DFT (PBEsol) run on CsRb3H4 (Pm-3m), neutral H vacancy (next to 2 Cs and 4 Rb), 32-atom cell finished: mean radial shift ⟨Δr⟩ of the defect's first neighbours (negative if inward) = 0.115 Å, maximum host-atom displacement Δr_max = 0.139 Å
PBE+D3(BJ) run on WMoS2Se2 (P3m1), Cl substituting for Se (site 1 of 4), 25% Cl finished: a-axis length = 3.185 Å, lattice parameter c = 25.11 Å, ⟨d⟩ from the doped site to its 3 NNs = 2.581 Å, relative change in mean atomic volume = -0.794 %
r2SCAN meta-GGA run on Mg₃CuO₄ (Pm3̄m), Au on the Mg site (AuMg), 1-in-12 replacement finished: a-axis length = 4.244 Å, ⟨d⟩ from the doped site to its 6 NNs = 2.255 Å, relative change in mean atomic volume = 3.684 %
DFT-LDA run on HfVTe4 (P2/m), sheet, 1 layer finished: net magnetic moment μ = 0.22 μ_B/atom
DFT-LDA run on Ga₃AlP₂As₂ (P1), Cd on the Al site (CdAl), 1-in-4 replacement (remark: doubtful: it includes the strain energy of another functional's geometry) finished: substitutional energy = 1.78 eV
DFT (PBE) run on Ba₂CaWS₆ (I4/m), La on the Ba site (LaBa), 1-in-6 replacement (remark: doubtful) finished: total spin magnetic moment of the cell = 0.320 μ_B, max. atomic spin moment m_s = 0.093 μ_B
DFT (PBE) run on InN (F-43m), (110) surface, 14.3 Å film finished: valence band maximum below the vacuum level = 5.17 eV
PET-OMat-S (machine-learned potential) run on ordered InSb₀.₂₅As₀.₇₅ (P4̄3m) finished: Γ-point frequency of the computational cell's topmost phonon branch = 191.1 cm^-1, mixing energy relative to InAs and InSb in the F4̄3m structure = 13.87 meV per atom
DFT (PBE) run on Li₂AgAl (F4̄3m), (110) face, t_film = 6.6 Å (remark: doubtful: it includes the strain energy of another functional's geometry) finished: surface energy per unit area = 0.88 J m⁻²
r2SCAN meta-GGA run on alpha-ytterbium(II) hydride, (110) face, t_film = 5.9 Å (remark: 4f levels left out) finished: calculated smallest direct gap = 3.196 eV
DFT (PBE) run on K₄OI₂ (I4/mmm), (100) face, t_film = 5.4 Å finished: valence band maximum below the vacuum level = 3.10 eV
PBE+SOC run on InAg₂Sb (Pmm2) (remark: doubtful: it includes the strain energy of another functional's geometry) finished: E_form = 0.14 eV per atom
PW91 run on ordered PbS₀.₇₅Se₀.₂₅ (R3̄m), (101̄0) face, t_film = 6.2 Å finished: CBM depth below vacuum = 4.35 eV
DFT (PBEsol) run on ordered In₀.₂Ga₀.₈P (Cm), (010) face, t_film = 5.8 Å finished: CBM depth below vacuum = 4.99 eV
DFT (PBE) run on scotlandite (lead sulphite), (010) face, t_film = 10.6 Å finished: valence band maximum below the vacuum level = 6.14 eV
PBEsol+U run on BaSrNiWO₆ (F4̄3m) finished: calculated band gap = 2.73 eV
DFT (PBEsol) run on θ-aluminium oxide, (001) face, t_film = 16.4 Å finished: surface energy per unit area = 1.67 J m⁻² [lab value: Al2O3 (phase not stated): mean surface energy 0.9 J/m²]
PBE+D3(BJ) run on ordered ZrS₁.₅Se₀.₅ (P3m1), neutral Se on the S site (SeS) (site 1 of 3), supercell size: 24 atoms, reference: pure elements finished: E_form = 0.56 eV
DFT (PBEsol) run on Hf₂SnSO₅, two-dimensional structure finished: mixing energy relative to isostructural Hf₂SnS₆ and Hf₂SnO₆ sheets = 47.69 meV per atom
AM05 run on vacancy-ordered double perovskite cesium hexaiodostannate(IV), (111) face, t_film = 20.9 Å finished: CBM depth below vacuum = 5.08 eV
SevenNet-l3i5 (machine-learned potential) run on Y₃Sb₂As (Immm) finished: arithmetic mean of the Voigt and Reuss shear moduli = 30.86 GPa, Hill Young's modulus E_H = 79.92 GPa, Γ-point frequency of the computational cell's topmost phonon branch = 164.0 cm^-1, mixing energy relative to YSb and YAs in the Fm3̄m structure = 29.06 meV per atom, Poisson's ratio ν_H in the Hill approximation = 0.295, v_L (polycrystal) = 4.306 km s⁻¹
DFT (PBE) run on dipalladium silicide (Pd₂Si) (P6̄2m), Ge on the Si site (GeSi) (site 1 of 2), Ge doping level: 16.7% finished: density of states N(E) averaged over approximately E_F ± 0.4 eV = 0.236 states/eV per atom
DFT-LDA run on Ta₃Ge₄Si₂ (C2), (001) face, t_film = 13.4 Å (remark: doubtful: it includes the strain energy of another functional's geometry) finished: surface energy per unit area = 2.41 J m⁻²
PW91 run on L12 Pt3Zn (Pm-3m), (111) surface, 8.9 Å film (remark: doubtful: it includes the strain energy of another functional's geometry) finished: surface energy per unit area = 1.28 J m⁻²